Simulation summary

monoclinic TiCu$_3$O$_4$ (Cm) / DFT-HSE06 / calculated E$_{gap}$: 0.00 eV [experiment: TiCu3O4 (phase not stated): optical gap = 2.15 eV (powder, Tauc plot with exponent 1/2, UV-Vis DRS Tauc plot)]
tetragonal perovskite SnTiO$_3$ / r2SCAN+rVV10 / elastic stiffness c13: 63.22 GPa / elastic stiffness c33: 66.63 GPa / elastic stiffness c44: 35.51 GPa / Voigt-Reuss-Hill Poisson ratio ν$_{VRH}$: 0.274
La$_3$IrNi$_2$Zn$_3$, (10$\bar{1}$0)-oriented slab, about 12 Å thick (on the ordered crystal's own axes) / v2-sregTM / work function φ: 2.73 eV
Cr3Si-type Ti$_3$Pt, Ge at the Ti position, 1 in 24 / DFT-HSE06 / density of states within about 0.4 eV of the Fermi energy: 0.757 states/eV per atom